Simulation summary

crystal & space group & system & functional & remark & result \\
\hline
a-InGaZnO (In:Ga:Zn = 2:3:1) & - & O atom (of a hydroxyl; neighbours Ga at 1.90 Å (which has 4 O), In at 2.24 Å (6 O), In at 2.57 Å (4 O); H at 0.989 Å; 0.99 Å from the defect) at interstitial H (charge -1; as a hydroxyl; nearest metals Ga at 2.4 Å, Ga at 2.8 Å, Zn at 2.8 Å, In at 2.9 Å and In at 3.1 Å) & HSE06 ΔSCF on r2SCAN geometries & a learned potential made the glass; it may ionize in a larger cell; metals trap two of the electrons, and in HSE06 such forms are almost never as stable as charge +1; includes a lasting rearrangement of the glass; without the cell's charged background, about 0.2 eV higher per unit of positive charge & O 1s core-level shift (CLS) from the mean O binding energy in the pristine film 1.57 eV \\
4H-carborundum & - & Sc-O pair (Sc(Si)–Oᵢ), 4H polytype, charge -1, on the Si site with 4 C at 1.88 to 1.89 Å and the C site with 4 Si at 1.89 Å, atom: Sc with 1 O at 2.00 Å and 5 C at 2.12 to 2.90 Å, part of the defect & DFT-r2SCAN & - & ground-state q_Bader(Sc) 1.72 e \\
Pd₂Si (dipalladium silicide) & #189 & Clᵢ migration, on the way Cl takes a site of Pd and pushes that atom out, in the slowest direction, nearly isotropic & r2SCAN+rVV10 + harmonic transition-state theory on rescaled r2SCAN geometries and vibrations & not checked against measurements; the whole cell distorts at a saddle, so it may depend much on the cell's size; the small cell strains the saddle, raising its energy; the barrier within one plane is at rougher settings; one hop wasn't confirmed by a DFT saddle, so a barrier may be higher; a lower path may have been missed & log10 of the diffusion coefficient in m²/s at 100 °C -37.2; log10 of the diffusion coefficient in m²/s at 400 °C -23.5; log10 of the diffusion coefficient in m²/s at 800 °C -17.2; Arrhenius activation energy Ea of diffusion at 400 °C 2.24 eV; log₁₀ of the diffusivity prefactor in m²/s at 400 °C -6.7 \\
TaN (tantalum(III) nitride) & #189 & Mgᵢ migration & DFT-r2SCAN & - & Q_Bader(Mg), lowest-energy state 1.58 e; local magnetic moment on Mg in the most stable configuration 0 Bohr magnetons; ground-state relaxation volume 12.0 Å³; shortest Mg-N distance in the lowest-energy state 2.05 angstrom; shortest Mg-Ta distance in the lowest-energy state 2.29 angstrom \\
AlIr & #221 & randomly distributed N interstitials, 2.8 per 100 lattice sites, begun on the site that a DFT search chose & r2SCAN on PBEsol geometries & the interstitials may not be on their most stable site; many interstitials left their starting site & energy shift per interstitial if initialised instead on the learned-potential site 0.04 eV \\
Si (elemental silicon) & - & Pt-Sn pair (Pt(Si)–Sn(Si)), charge +1, spin 1/2, about Cs symmetry, nucleus: Pt with 3 Si at 2.34 to 2.35 Å and 1 Sn at 2.59 Å, part of the defect, 2.35 Å from the atom with the most spin & DFT-HSE06 & transition-metal guests' couplings missed their lab check; much of the isotropic part may be the PAW potential's error; the orbital term is left out, and may be large & ¹⁹⁵Pt hyperfine A-tensor eigenvalue closest to zero 321 MHz; intermediate-magnitude principal value of the ¹⁹⁵Pt hyperfine tensor -460 MHz; principal component of A(¹⁹⁵Pt) with the largest absolute value -535 MHz; core-polarisation contribution to the ¹⁹⁵Pt Fermi-contact hyperfine constant -47.8 MHz \\
bare amorphous InGaZnO4 & - & one impact of a neutral 35 eV Ar atom, incident along the normal, on a line that passes 0.86 Å from O 2.0 Å below the top and 1.02 Å from Zn 2.0 Å below the top, slab at 0 K, at the moment of the greatest force on the projectile & r2SCAN+rVV10 on r2SCAN geometries & not checked against measurements; one trajectory, not a mean; a learned potential made the glass & PE vs. resting slab + distant projectile 18.87 eV \\
zinc-blende GaSb & F-43m & Hf on Ga's site, charge +1, no free-carrier scattering, 1e20 defects/cm³ & PBEsol (partly with r2SCAN force constants) + T-matrix and Boltzmann transport & the same calculation in r2SCAN missed its lab check on dopants that give free carriers; the defect's scattering is probably a little low; the host's gap nearly or wholly closes in this functional & lattice thermal conductivity κL at 300 K including only the force-constant perturbation of the defect 12.5 W/(m K) \\
a layer of atomic O on the Si/Ti-terminated Ti5Si3(0001) surface & - & 10.4 O atoms/nm² & rev-vdW-DF2 & this method missed its lab check on pure metals; metastable, as a structure with one of the layer's atoms under the surface lies lower & mean adsorption energy per adsorbed O atom with respect to gaseous H₂O minus H₂, negative = exothermic -1.71 eV \\
GaAlAs₂ in the P-4m2 structure with 3.12% substitution of Al by C (3.4×10²⁰ cm⁻³) & - & ordered alloy, periodic array of neutral dopants, at the undoped r2SCAN lattice, no spin-orbit coupling & TASK on r2SCAN geometries & not checked against measurements & mag. moment/dopant 0.81 Bohr magnetons; C local moment 0.13 Bohr magnetons; magnetic moment μNN on the neighbors of C 0.17 Bohr magnetons \\
bare (110) surface of RuAl & - & ordered monolayer of the alcohol C10H5F17O (R-OH → RO* + ½ H2, R = 1H,1H,2H,2H-perfluorodecyl), 2.66 molecules per nm², 1 per cell & optB88-vdW on rev-vdW-DF2 geometries & not checked against measurements; r2SCAN+rVV10's magnetism here may be an artefact; noisy by about 0.05 eV & work function of the surface without the monolayer 4.91 eV \\
Mg3CdTe4 & P-43m & Ge on Cd's site, an ordered alloy & r2SCAN+rVV10 & - & number of unpaired electrons per defect of charge +2 0.0; number of unpaired electrons per defect of charge +1 1; number of unpaired electrons per defect of charge 0 0.0; on-site magnetic moment of Ge in the +1 charge state, integrated over the PAW sphere 0.12 Bohr magnetons \\
gaseous SiHCl2I & - & name: dichloroiodosilane & binary-encounter-Bethe (BEB) theory on G0W0 levels//ωB97X-D3(BJ) & not checked against measurements & kiz (Maxwellian, Te = 2 eV) 4.1e-16 m³/s; kiz (Maxwellian, Te = 3 eV) 3.5e-15 m³/s; kiz (Maxwellian, Te = 5 eV) 2.3e-14 m³/s; kiz (Maxwellian, Te = 10 eV) 1.2e-13 m³/s \\
amorphous Ga-Zn mixed oxide with a molar Ga-to-Zn ratio of 5:1 & - & Ga atom (bonded to 5 O at 1.86 to 2.00 Å), defect-free, quenched sample 3 & r2SCAN with semicore states & such values missed their lab check; a learned potential made the glass & ⁷¹Ga quadrupole coupling C_Q (eQV_zz/h) 23.0 MHz \\
NH₂ on the bare GaP(110) surface & - & coverage 0.80 per nm², intact & RPBE-D3//r2SCAN+rVV10 & the same calculation in r2SCAN+rVV10 missed its lab check & E_ads (negative for stable adsorption) -1.60 eV \\
bare Cu(100) & - & ordered monolayer of the thiol C7H8S (R-SH → RS* + ½ H2, R = benzyl), 5.26 molecules per nm², 2 per cell & rev-vdW-DF2 & not checked against measurements & work function of the surface without the monolayer 4.81 eV \\
beta-Si3N4 & P63/m & Al on Si's site next to a vacancy of N, on the N site with 3 Si neighbours at a mean 1.73 Å, net spin 0 μB at charge +2 and 1 μB at charge +1 & DFT-HSE06 & one charge is never the lowest (negative U); such barriers missed their lab check, and real ones can be far lower & electron capture barrier from Marcus theory (initial charge state +2) 0.65 eV; classical barrier to hole trapping by the defect in charge state +1, from configuration-coordinate curves 0.03 eV; Marcus barrier for hole capture in charge state +1 0.05 eV \\
α-cristobalite SiO2(101) with 4.9 single silanols per nm² & - & reaction Mg-O-H* + SiCl4 → Mg-O-SiCl3* + HCl (next cycle's ligand exchange; following O-H* + MgCp2 → O-Mg(C5H5)* + CpH and then O-Mg(C5H5)* + H2O → O-Mg(OH)* + CpH; the grafted Mg is bonded to two O and one OH of the surface), 1.63 nm² cell & r2SCAN+rVV10 & the starting surface has a lower form & Si–O interatomic distance for the new bond in the product structure 1.58 angstrom; H–O interatomic distance for the new bond in the product structure 0.99 angstrom \\
KTaO₃ perovskite & - & (110) film at -2% biaxial strain, space group Cmmm & r2SCAN+rVV10 & not checked against measurements & ECN of Ta 6; maximum displacement d_max of Ta from its ideal site 0.00 angstrom; maximum displacement d_max of O from its ideal site 0.00 angstrom \\
amorphous Hf0.5Zr0.5O2 on amorphous SiO2 & - & O atom (bonded to 2 Hf at 2.05 to 2.21 Å and 2 Zr at 2.14 to 2.83 Å; 4.9 Å from the defect's centre; 2.8 Å into the amorphous Hf0.5Zr0.5O2 from the interface) at an O vacancy (charge +2; 5.6 Å into the amorphous Hf0.5Zr0.5O2 from the interface) in a stack & r2SCAN ΔSCF on HSE06 geometries & atoms' shifts narrowly missed their lab check; one small model of the interface; includes a wider rearrangement of the stack & O 1s CLS vs. the same atom with the defect absent 0.25 eV \\
single V adatom on a MoTe₂ monolayer & - & - & transition-state theory on rev-vdW-DF2 with r2SCAN+rVV10's prefactor & the same calculation in r2SCAN+rVV10 missed its lab check on barriers; a closer site of lower spin may have been missed & hopping rate per path in the easiest direction at 25 °C 20000 s⁻¹; hopping rate per path in the easiest direction at 100 °C 1.1e+06 s⁻¹; hopping rate per path in the easiest direction at 250 °C 1.1e+08 s⁻¹; hopping rate per path in the easiest direction at 400 °C 1.5e+09 s⁻¹ \\
protonolysis reaction SiCl(CH₃)₃(g) + CH₃CH₂OH(g) → SiCl(CH₃)₂(OCH₂CH₃)(g) + CH₄(g) & - & - & CCSD(T)//ωB97X-D3(BJ) & the same calculation in ωB97M-V missed its lab check on activation energies & Δ‡H at 298 K (singlet PES, referenced to separated reactants) 158.8 kJ/mol \\
sinoite (disilicon dinitride oxide) & - & Wᵢ migration, path: the lowest for long-range travel along one line, charge +2 & DFT-PBEsol & a change of spin could lower the barrier; not checked against measurements & migration energy 1.05 eV; migration volume (positive if pressure raises the barrier) 7.3 Å³ \\
a-InGaZnO (In:Ga:Zn = 5:1:3) & - & O atom (neighbours Zn at 1.99 Å (which has 4 O), In at 2.21 Å (5 O), In at 2.26 Å (6 O), In at 2.35 Å (6 O)), defect-free, quenched sample 6, 1 eV broadening, energy scale calibrated to ZnO's measured peak & LAK with a full core hole on r2SCAN geometries & such values missed their lab check; a learned potential made the glass & X-ray absorption onset E_onset at the O K edge (0.25 Mb criterion) 531.31 eV; O K-edge XAS intensity-weighted average energy (IWAE, 528–548 eV) 537.88 eV; O K-edge NEXAFS peak position (1st of 3) 532.8 eV; position of the 2nd of 3 oxygen K-edge absorption peaks 536.8 eV; O K-edge XANES peak position (peak 3 of 3) 543.8 eV \\
perovskite-type CaTiO₃ in which sodium replaces 2 of the calcium atoms and niobium replaces 2 of the titanium atoms in 8 formula units & - & one quasi-random cell, stress-free, space group P1, pseudocubic axes a ≤ b ≤ c & DFT (LDA) & not checked against measurements & a-axis length 3.784 angstrom; b 3.787 angstrom; lattice parameter c 3.798 angstrom; V/f.u. 54.42 Å³ \\
Ge dangling bond backed by two Si and one Ge near the interface of SiO₂ on relaxed Si₀.₅Ge₀.₅(001) & - & 1.4 Å into the Si0.5Ge0.5 from interface 1, total charge +1, reaction: Ge-H + H on an anion → bare Ge + H2 & DFT-HSE06 & one path at one site in one model; the reactants have a lower arrangement; this method missed its lab check & Ea (forward) 0.14 eV; energy of reaction (final minus initial state) -0.25 eV \\
surface reaction CHCHCCHCH(ads) + O(ads) → CHCHCCHC(ads) + OH(ads) on Rh(100) & - & - & RPBE//rev-vdW-DF2 & not checked against measurements & ΔrE for separately adsorbed species 0.26 eV \\
hexacoordinate site on the (100) face of ScF₃ & - & reaction Sc(CO)2* + 3 F* → Sc vacancy + ScF3(CO)2(g) at a top Sc atom (originally bonded to 6 F), 1.62 nm² cell & r2SCAN+rVV10 & not checked against measurements; a state may be metastable; includes a rearrangement of the surface; the vacancy's form may be peculiar to r2SCAN+rVV10 & ΔE_des of the etch product 3.62 eV \\
BN & F-43m & Be on B's site next to a vacancy of N, in its lowest form at each charge & DD-r2SCAN & not checked against measurements & defect relaxation volume in charge state +1 at EF = E_VBM 3.4 Å³; relaxation volume in charge state +1 with the Fermi level at the conduction band minimum 4.0 Å³; linear strain dependence of the formation energy under in-plane biaxial tension on (001), defect charge +1, Fermi level pinned at the valence band edge -136 meV/%; strain derivative of the defect formation energy for uniaxial stress along [110] (tensile strain positive), charge state +1, EF at the VBM, minimum over defect orientations -97 meV/%; max. dE_f/dε over orientations (uniaxial stress ∥ [110], tensile ε > 0, q = +1, EF = E_VBM) -41 meV/% \\
a free-standing (001) film of 6 cation layers cut from monoclinic (P21/c) ZrO2 & - & 2×1 cell, bare, doped with 2 Lu for Zr and 1 O vacancy per 54 Å² cell, dopants in the second cation layer & one-shot HSE06 on r2SCAN+rVV10 orbitals and geometries & not checked against measurements; includes a move of the O vacancy to the surface; the k-mesh can miss a band edge; 4f levels left out & ionization energy (IE) on the side nearer the dopant atoms 7.43 eV; ionisation energy of the far face 8.86 eV; χ (dopant-side surface) 2.31 eV; EEA at the face opposite the dopant side 3.73 eV; calculated band gap Eg (counting any surface states) 5.12 eV \\
N on O's site near the interface of amorphous SiO2 on amorphous InGaZnO4 & - & 3.0 Å into the amorphous InGaZnO4 from interface 1, at a site bonded to 1 Ga + 1 In + 2 Zn & DFT-r2SCAN & one site in one model; a metastable level in HSE06; the glass itself may hold the carrier; not converged with the cell's size; the same calculation in HSE06 missed its lab check & (0/-1) charge transition level above the a-InGaZnO₄ VBM 1.04 eV \\
reaction Zr(cyclo[CCHCHCHCH])Cl3* → ZrCl3* + cyclo[CCHCHCHCH]* on Si-terminated ZrSi2(021) (axes c < a < b) & - & - & harmonic transition-state theory on optB88-vdW//rev-vdW-DF2 & the same calculation in rev-vdW-DF2 missed its lab check on barriers; close to its periodic image, so may depend on the cell's size; DFT didn't follow the whole path & log10(k1/s⁻¹), forward step, T = 200 °C 2.9; log10(k1/s⁻¹), forward step, T = 300 °C 4.5; log10(k1/s⁻¹), forward step, T = 400 °C 5.6; base-10 logarithm of the per-site reverse rate constant in s⁻¹ at 300 °C and unit coverages 3.9 \\